Computed values

Task: estimate the PBEsol (partly with r2SCAN force constants) + T-matrix and Boltzmann transport result for interstitial Co in 4H-SiC (P63mc) (4H polytype, charge +1, 2 unpaired electrons, no free-carrier scattering, averaged over directions) (remark: the same calculation in r2SCAN missed its lab check on dopants that give free carriers; the defect's scattering is probably a little low; leaves out scattering by the defect's spin or reorientation).
Answer: phononic thermal conductivity at 300 K with 1 × 10¹⁷ defects per cubic centimeter 423 W/(m·K), lattice thermal conductivity (LTC) with 1 × 10^18 defects/cm^3 at T = 300 K 405 W/(m·K), phonon thermal conductivity at 300 K and a defect density of 1 × 10¹⁹ cm⁻³ 325 W/(m·K) and phonon thermal conductivity at 300 K and a defect density of 1 × 10²⁰ cm⁻³ 179 W/(m·K)

Task: estimate the r2SCAN + T-matrix and Boltzmann transport result for Br on O's site in ZnInGaO4 (R3m) (ordered model, (1 Ga + 3 Zn)-coordinated O site, charge +1, no free-carrier scattering, 1e20 defects/cm³, averaged over directions) (remark: this method missed its lab check on dopants that give free carriers; the defect's scattering is probably a little low; the real, disordered material conducts heat much less well).
Answer: κL (300 K, defect IFC perturbation only) 20.0 W/(m·K)